First-principles data

Compound; Symmetry; System; Functional; Work function [eV]
tetragonal Ti4CrBi2 intermetallic; I4/mcm, #140; (110)-oriented surface, non-spin-polarized; r2SCAN; 4.91